| Crystal | Space group | Case | Method | Remark | Formation energy [eV per atom] | measured |
|---|---|---|---|---|---|---|
| LaIr₃Pb₂ | P6/mmm, hexagonal | - | PET-MAD-S 1.6 (machine-learned potential) | - | -0.06 | - |
| Zr₂FeCu₃ | R3̄m, rhombohedral | - | PBEsol | doubtful | -0.12 | - |
| SrCaHfPbO6 | F-43m | - | revTPSS | doubtful: it includes the strain energy of another functional's geometry | -2.45 | - |
| NaLiTa₂O₆ | R3, rhombohedral | - | PBE | doubtful: it includes the strain energy of another functional's geometry | -2.63 | - |
| Nd₃Ni₃Bi₄ | I4̄3d, cubic | - | PBE | - | -0.59 | - |
| TiP-type zirconium monoarsenide | - | initial space group P63/mmc | PBE | - | -1.16 | - |
| Ca₂ScNbO₆ | P4/mmm, tetragonal | - | AM05 | doubtful: it includes the strain energy of another functional's geometry | -3.09 | - |
| La₂Ni₂GaAs | Imm2, orthorhombic | - | SevenNet-0 (machine-learned potential) | - | -0.81 | - |
| tetracobalt nitride | P4̄3m, cubic | - | r2SCAN | doubtful: it includes the strain energy of another functional's geometry | 0.36 | - |
| NaSnS₂ | Imma, orthorhombic | - | PBE | doubtful: it includes the strain energy of another functional's geometry | -0.69 | - |
| HfTiN₂ | P6̄m2, hexagonal | - | r2SCAN | doubtful: it includes the strain energy of another functional's geometry | -1.87 | - |
| FePt₂Ni | P4/mmm, tetragonal | - | PBE | - | -0.21 | - |
| WTiO₄ | Pnc2, orthorhombic | - | RPBE | - | -2.26 | - |
| TaMoS4 | R3m | - | PET-OMat-S (machine-learned potential) | doubtful: it includes the strain energy of another functional's geometry | -0.93 | - |
| TiMoSi₄ | Cmme, orthorhombic | - | MACE-MPA-0 (machine-learned potential) | - | -0.47 | - |
| WRe₃Se₅Te₃ | P3m1, trigonal | - | r2SCAN | doubtful: it includes the strain energy of another functional's geometry | -0.08 | - |
| TaNb₃Co₈ | P4̄m2, tetragonal | - | LDA | - | -0.27 | - |
| Cs2Al2SO3 | R-3m | - | r2SCAN | doubtful: it includes the strain energy of another functional's geometry | -2.48 | - |
| Ga2AlAs3 | Cm | - | PBE | - | -0.39 | - |
| GaVC₂ | P6₃mc, hexagonal | - | PBEsol | doubtful | 0.43 | - |
| LiScO2 | I41/amd | - | LDA | doubtful: it includes the strain energy of another functional's geometry | -3.33 | - |
| zinc-blende MnSe | F-43m | - | MACE-MPA-0 (machine-learned potential) | not the ground state | -0.41 | MnSe (α, Fm-3m): formation enthalpy -177.9 kJ/mol (298.15 K, evaluated from high-temperature and solubility data) |
| SiGe | P6₃/mmc, hexagonal | - | MS2 | doubtful: it includes the strain energy of another functional's geometry | 0.46 | - |
| Gd9Nb4As | P63/mmc | - | PBE+U | - | -0.07 | - |